DFT results

Crystal & System & Theory & Remark & Result \\
\hline
interstitial hydrogen close to the interface of o-HfO2(100) with amorphous Al2O3 & 3.5 Å into the amorphous Al2O3 from interface 1, bonded to 1 O at charge +1, bonded to 2 Al at charge -1 & HSE06 & one site in one model; a metastable level; its depth differs with its charge; this method missed its lab check & transition level above valence band of orthorhombic HfO2 (+1/0) 5.76 eV; transition level below conduction band of orthorhombic HfO2 (+1/0) 0.27 eV; transition level above valence band of amorphous Al2O3 (+1/0) 5.33 eV; transition level below conduction band of amorphous Al2O3 (+1/0) 0.11 eV \\
O vacancy close to the o-HfO2(100)/a-SiO2 heterointerface & 2.1 Å into the amorphous SiO2 from interface 2, at a site bonded to 2 Si & TASK & one site in one model; a metastable level in HSE06; not converged with the cell's size; the same calculation in HSE06 missed its lab check & transition level above valence band of orthorhombic HfO2 (+2/+1) 1.95 eV \\